| Formula | Symmetry | Case | Theory | Substitutional energy [eV] |
|---|---|---|---|---|
| SrIr2Ge2 (strontium iridium germanide) | I4/mmm, #139 | Ag dopant on an Ir site, site fraction 1/10 | hybrid DFT (HSE06) | 2.2 |